Computed values

According to r2SCAN+rVV10, a neutral silicon-site vacancy in N3 P1 Si1 [P2₁, monoclinic] has a ΔM_tot per vacancy of 0.00 μ_B.
At the r2SCAN+rVV10 level, a neutral Zn vacancy in Ag2ZnGeSeS3 [Cm] shows a ΔM_tot per vacancy of 0.00 μ_B.
At the r2SCAN level, a neutral copper-site vacancy in Ag1 Cu1 Zn2 [P4/mmm, tetragonal] shows a ΔM_tot per vacancy of 0.00 μ_B.
At the r2SCAN level, a neutral magnesium-site vacancy in Li1 Mg1 N1 [Pnma, orthorhombic] shows a ΔM_tot per vacancy of 1.75 μ_B.
At the r2SCAN level, a neutral oxygen-site vacancy in α-BiB₃O₆ [C2, monoclinic] shows a ΔM_tot per vacancy of 0.00 μ_B.
According to r2SCAN+rVV10, a neutral germanium-site vacancy in As2 Ge5 Te8 [P3̄m1, trigonal] has a ΔM_tot per vacancy of 0.00 μ_B.
At the r2SCAN+U level, a neutral molybdenum-site vacancy in monoclinic Gd₂MoO₆ shows a ΔM_tot per vacancy of 0.00 μ_B.
At the r2SCAN+U level, a neutral oxygen-site vacancy in Cd1 Ni2 O6 Te1 [R3, rhombohedral] shows a ΔM_tot per vacancy of 0.00 μ_B.
At the r2SCAN level, a neutral oxygen-site vacancy in O6 Sc2 W1 [P4₂/mnm, tetragonal] shows a ΔM_tot per vacancy of 2 μ_B.
At the r2SCAN level, a neutral nitrogen-site vacancy in In1 N1 Zr3 [Cmcm, orthorhombic] shows a ΔM_tot per vacancy of 0.00 μ_B.
According to r2SCAN, a neutral indium-site vacancy in In1 La2 Te1 [Cmcm, orthorhombic] has a ΔM_tot per vacancy of 0.00 μ_B.
According to r2SCAN, a neutral O vacancy in Ba8Cu8O19 [P1] has a ΔM_tot per vacancy of -0.46 μ_B.
At the r2SCAN+rVV10 level, a neutral selenium-site vacancy in Ba2 Cd1 Se3 [Pnma, orthorhombic] shows a ΔM_tot per vacancy of 0.00 μ_B.
At the r2SCAN level, a neutral O vacancy in GaCrTeO6 [P42nm] shows a ΔM_tot per vacancy of 0.00 μ_B.
According to r2SCAN, a neutral Ir vacancy in Sm5Ir3 [P4/ncc] (remark: 4f moments left out) has a ΔM_tot per vacancy of 0.00 μ_B.
At the r2SCAN+U level, a neutral vanadium-site vacancy in orthorhombic VPO₄ [Cmcm, orthorhombic] shows a ΔM_tot per vacancy of 1 μ_B.